GaSc2AlO6 in R3
functional: PBE0
remark: doubtful: it includes the strain energy of another functional's geometry
formation energy referenced to the R3 phases of GaAl3O6 and GaSc3O6: 18.25 meV/atom

rhombohedral GaScAl2O6 in R3
functional: SCAN
remark: doubtful: it includes the strain energy of another functional's geometry
formation energy referenced to the R3 phases of GaAl3O6 and GaSc3O6: 26.54 meV/atom